When the reaction Si-O + NH3 → Si-NH2 + H-O of one molecule with one Si-O bond in non-crystalline SiO2 (at one 1.65 Å bond picked for a low transition state and for a low product, with the attacked Si bonded to 4 O, and the leaving O to 2 Si at an angle of 157° to the bond, in the product) is calculated with r2SCAN+rVV10 (remark: a learned potential made the glass), the distance of the departing oxygen atom from the attacked silicon atom is 2.94 Å, the distance between the attacked Si and the N of the molecule is 1.73 Å, the distance between the attacking molecule's nitrogen and the transferring hydrogen is 1.61 Å and the distance between the leaving O and the transferred H is 1.00 Å.